Simulation summary

formula	space group	theory	result
AgAsO4Zn	I-4	DFT (r2SCAN)	per-axis rms displacement of Ag atoms from equilibrium at 0 K 0.056 Å; per-axis rms displacement of Zn atoms from equilibrium at 0 K 0.050 Å; per-axis rms displacement of As atoms from equilibrium at 0 K 0.040 Å; per-axis rms displacement of O atoms from equilibrium at 0 K 0.065 Å
Cs2CrF6	Fm-3m	r2SCAN+U	per-axis rms displacement of Cs atoms from equilibrium at 0 K 0.050 Å; per-axis rms displacement of Cr atoms from equilibrium at 0 K 0.048 Å; per-axis rms displacement of F atoms from equilibrium at 0 K 0.075 Å
Zn2SeS	P3m1	DFT (r2SCAN)	per-axis rms displacement of Zn atoms from equilibrium at 0 K 0.048 Å; per-axis rms displacement of Se atoms from equilibrium at 0 K 0.041 Å; per-axis rms displacement of S atoms from equilibrium at 0 K 0.050 Å
Na10Sn12Sr	I-43m	DFT (r2SCAN)	per-axis rms displacement of Na atoms from equilibrium at 0 K 0.084 Å; per-axis rms displacement of Sr atoms from equilibrium at 0 K 0.042 Å; per-axis rms displacement of Sn atoms from equilibrium at 0 K 0.047 Å
scheelite calcium chromate	-	DFT (r2SCAN)	per-axis rms displacement of Ca atoms from equilibrium at 0 K 0.050 Å; per-axis rms displacement of Cr atoms from equilibrium at 0 K 0.039 Å; per-axis rms displacement of O atoms from equilibrium at 0 K 0.061 Å
CuAlHfS4	Imma	DFT (r2SCAN)	per-axis rms displacement of Cu atoms from equilibrium at 0 K 0.050 Å; per-axis rms displacement of Al atoms from equilibrium at 0 K 0.055 Å; per-axis rms displacement of Hf atoms from equilibrium at 0 K 0.035 Å; per-axis rms displacement of S atoms from equilibrium at 0 K 0.048 Å
MgTi2O5	C2/c	DFT (r2SCAN)	per-axis rms displacement of Mg atoms from equilibrium at 0 K 0.050 Å; per-axis rms displacement of Ti atoms from equilibrium at 0 K 0.039 Å; per-axis rms displacement of O atoms from equilibrium at 0 K 0.054 Å
L12 ErPt3	-	DFT (r2SCAN)	per-axis rms displacement of Er atoms from equilibrium at 0 K 0.030 Å; per-axis rms displacement of Pt atoms from equilibrium at 0 K 0.029 Å